Compound	Space group	Theory	Remark	Mass density [g/cm³]	lab value
IrCoHf2	P4/mmm	r²SCAN	-	15.1	-
Ir2LaBa3O9	C2/c	r²SCAN	-	7.76	-
Y6CoSn2	Imm2	r²SCAN	-	5.56	-
Ag3SBr	Cmcm	r²SCAN	-	6.42	-
AgSb2O6	C2/m	r²SCAN	elastically unstable	6.46	-
Ho5Ge3C	P63/mcm	r²SCAN	-	8.88	-
IrSrO3	C2/c	r²SCAN	-	8.86	-
Co9HfY2	R-3m	r²SCAN	-	8.72	-
C10H7FN2O2	P21	r2SCAN+rVV10	-	1.61	-
CdCu2O4	I4_1/amd	r²SCAN	elastically unstable	5.88	-
Ba2AuF6	Cmce	r²SCAN	-	6.38	-
LiGeF5	C2/c	r²SCAN	-	3.39	-
Au4Pd5Ni	P4/mmm	r²SCAN	-	14.7	-
SrC2O2N2	R3c	r²SCAN	-	3.32	-
AlZn2Fe5	I4/mmm	r²SCAN	-	7.33	-
AuSb(PO4)2	C2/m	r²SCAN	-	4.69	-
La2Pd4Zn3Ge	P-4m2	r²SCAN	elastically unstable	8.30	-
Sn5Nb6	Immm	r²SCAN	-	8.64	density = 8.6 g/cm³
IrCa4Sb	C2/c	r²SCAN	-	4.38	-
PdCo6La12	Im-3	r²SCAN	-	6.88	-
CoSrF6	C2/m	r2SCAN+U	-	4.45	-
NH4Co(HCO2)Cl2	C2/c	r2SCAN+U+rVV10	-	2.31	-
SnTa8	I4/mmm	r²SCAN	elastically unstable	15.7	-
Ga2Ti3Zr3Si	P-62m	r²SCAN	-	5.91	-
CsGaSe2O6	C2/m	r²SCAN	-	4.53	-
Ca4PrO10B3	Cm	r²SCAN	-	3.55	-
Mn3O13P3	P2_1/m	r2SCAN+U	-	3.42	-
SrRuSb2	P4/nmm	r2SCAN+rVV10	-	6.85	-
Y3AsS6	Cmc21	r²SCAN	-	3.71	-
U2MgBa3O9	P-3m1	r2SCAN+U	-	7.46	-
MnSr2TeO6	I4/m	r2SCAN+U	-	5.79	-
YPtSn3	I4mm	r²SCAN	-	8.38	-